formula, symmetry, case, method, volume [Å3/atom]
Ir2PtNi, P4/mmm, -, rVV10, 14.3
RbNa2VO4, I-42m, -, PBEsol, 15.6
TiTa3SSe7, Pm, -, r2SCAN+D3(BJ), 22.0
TiZr3SSe7, P3m1, +2.4% biaxial strain in the (0001) plane, r2SCAN+D3(BJ), 25.1
CuInSnTeSe3, P1, -1.2% uniaxial strain along [010], PET-OMat-S (machine-learned potential), 29.0
HfTiAu2, C2/m, +2.4% uniaxial strain along [100], PET-OMat-S (machine-learned potential), 18.5
SnGeSi6, I-4, -1.2% biaxial strain in the (100) plane, MACE-MPA-0 (machine-learned potential), 22.3
BaYPdNiO5, P4mm, at 2.5 GPa, PBEsol, 12.5
ScSbSeTe2, R3m, -, r2SCAN+D3(BJ), 28.9
C24H15F6O8BiS8, P-1, -, r2SCAN+rVV10, 11.1
BaSrTe2, P4/mmm, -, PBEsol, 39.2
CdHg2Te3, P-3m1, -, PBEsol, 27.1